Calculated properties

DFT (PBEsol) gives intermetallic ScNb2Rh9 (P4/mmm) an elastic constant C33 of 382.5 GPa, an elastic constant C44 of 177.5 GPa and a Poisson's ratio (Hill average) of 0.261.
MS-B86bl predicts that a neutral copper vacancy (9-fold site) in intermetallic TiCu2Al3 (Pm) (24 atoms per supercell, pure elements as reference) (remark: doubtful: it includes the strain energy of another functional's geometry) has a defect formation energy of 0.96 eV.
MACE-MPA-0+D3(BJ) (machine-learned potential) predicts that La substituting for Y in fergusonite YNbO4 (C2/c) (1 in 8) has a substitution energy of 0.15 eV.
DFT-LDA gives RuPbTeO6 (P312) a largest spin moment on one atom of 1.355 μB.